First-principles data

| Crystal | Symmetry | Method | Theoretical lowest direct bandgap [eV] |
|---|---|---|---|
| Hf2SnS4TeSe | No. 8 | HSE06+D3(BJ) | 1.201 |